Calculated properties

| crystal | space group | system | functional | surface energy [J/m2] |
|---|---|---|---|---|
| Ba2Ru3O10 | C2/m | (001) surface | r²SCAN | 0.58 |
| NbSi | Pnma | (210) surface | r²SCAN | 1.31 |